| Formula | Method | Remark | ΔHr at 298 K [eV] |
|---|---|---|---|
| the reaction PtF6(g) + 3/2 (CH3)2NNH2(g) → Pt(s) + CH3NCH2(g) + HCN(g) + 1/2 N2(g) + 6 HF(g) | ωB97M(2) with measured sublimation enthalpies | the same calculation in ωB97M-V missed its lab check | -9.69 |